Q: What does PBEsol give for cubic Ba3 In1 O1 (Pm-3m)?
A: The D(E) averaged from about 0.2 eV below to about 0.2 eV above EF is 0.925 states/eV per atom, the Hill shear modulus is 17.52 GPa, the Hill-averaged Young's modulus is 45.28 GPa, the C11 is 57.09 GPa, the C12 is 26.00 GPa and the C44 is 18.97 GPa.

Task: estimate the HSE06 result for monoclinic Bi1 O4 Sc1 (C2/c).
Answer: average volume per atom 11.9 Å³/atom